Simulation summary

crystal & space group & method & result \\
\hline
ZnGa₂S₄ & #111 & DFT (r2SCAN) & quadrupole coupling size (Ga) 2.00 MHz; highest NQR line (Ga) 1.01 MHz; field gradient Vzz (S) -10.5 ×10²¹ V/m²; field gradient's asymmetry (S) 0.48; quadrupole coupling size (S) 17.6 MHz; highest NQR line (S) 9.15 MHz \\
Cr(SO₄)₂Br & #12 & r2SCAN+U+rVV10 & quadrupole coupling size (S) 5.47 MHz; highest NQR line (S) 2.75 MHz; field gradient Vzz (Br) -71.8 ×10²¹ V/m²; field gradient's asymmetry (Br) 0.77; quadrupole coupling size (Br) 536 MHz; highest NQR line (Br) 293 MHz \\
La₂AgAl & #123 & DFT (r2SCAN) & quadrupole coupling size (Al) 6.23 MHz; highest NQR line (Al) 1.87 MHz \\
LaCuZn₁₁ & #12 & DFT (r2SCAN) & quadrupole coupling size (Cu) 6.02 MHz; highest NQR line (Cu) 3.03 MHz \\
Ca₂ScIrO₆ & #14 & DFT (r2SCAN) & quadrupole coupling size (Sc) 3.80 MHz; highest NQR line (Sc) 0.755 MHz \\
LiSmS₂ & #166 & DFT (r2SCAN) & quadrupole coupling size (S) 0.561 MHz; highest NQR line (S) 0.281 MHz \\
SrPdPtBi₂ & #11 & r2SCAN+rVV10 & quadrupole coupling size (Pd) 42.1 MHz; highest NQR line (Pd) 11.9 MHz \\
Mg3CrHf2N6 & C2/m & DFT (r2SCAN) & quadrupole coupling size (Hf) 307 MHz; highest NQR line (Hf) 62.8 MHz \\
TiCoAl & #62 & DFT (r2SCAN) & quadrupole coupling size (Co) 63.1 MHz; highest NQR line (Co) 12.6 MHz; field gradient Vzz (Al) 1.61 ×10²¹ V/m²; field gradient's asymmetry (Al) 0.81; quadrupole coupling size (Al) 5.71 MHz; highest NQR line (Al) 1.56 MHz \\
MgIrGa & #187 & DFT (r2SCAN) & quadrupole coupling size (Ga) 68.3 MHz; highest NQR line (Ga) 34.2 MHz \\
HfZr2Ni4Si4 & Immm & DFT (r2SCAN) & quadrupole coupling size (Zr) 17.4 MHz; highest NQR line (Zr) 4.69 MHz; field gradient Vzz (Ni) -1.70 ×10²¹ V/m²; field gradient's asymmetry (Ni) 0.88; quadrupole coupling size (Ni) 6.65 MHz; highest NQR line (Ni) 3.73 MHz \\
Ta₆NbPd & #65 & DFT (r2SCAN) & quadrupole coupling size (Pd) 40.2 MHz; highest NQR line (Pd) 11.5 MHz \\
ThCu₃Al₂ & #65 & DFT (r2SCAN) & quadrupole coupling size (Al) 2.26 MHz; highest NQR line (Al) 0.628 MHz \\
Y4NiRu2 & R-3m & DFT (r2SCAN) & quadrupole coupling size (Ru) 9.02 MHz; highest NQR line (Ru) 2.71 MHz \\
BaGaGeH & #156 & DFT (r2SCAN) & quadrupole coupling size (Ga) 11.6 MHz; highest NQR line (Ga) 5.81 MHz; field gradient Vzz (Ge) -9.68 ×10²¹ V/m²; field gradient's asymmetry (Ge) 0.00; quadrupole coupling size (Ge) 45.9 MHz; highest NQR line (Ge) 7.65 MHz \\
RbCoPu2S4 & Cmcm & DFT (r2SCAN) & quadrupole coupling size (Co) 13.7 MHz; highest NQR line (Co) 2.84 MHz \\